Simulation summary

amorphous InGaZnO4 with a low mass density of 5.24 g cm⁻³, Ga atom (neighbours O at 1.84, 1.86 and 1.96 Å; H at 1.57 Å; nearest metal In at 2.76 Å; 1.57 Å from the defect) at interstitial H (charge -1; as H on metal; nearest metals Ga at 1.6 Å, Ga at 2.5 Å, In at 2.7 Å, Ga at 3.2 Å and Ga at 3.8 Å)
functional: LAK on r2SCAN geometries
remark: such values missed their lab check; a learned potential made the glass; usually not the lowest form at this charge
⁷¹Ga quadrupole coupling constant (C_Q): 25.7 MHz
electric field gradient asymmetry parameter: 0.33